Computed values

compound  space group  case  functional  result
(100) tetragonal Ga4P3Sb surface  #121  14.0 Å film  optPBE-vdW  E_vac − E_VBM 4.81 eV
(110) tetragonal Ru5Zr4Y surface  #123  4.6 Å film  BEEF-vdW  calculated VBM–CBM gap 0.00 eV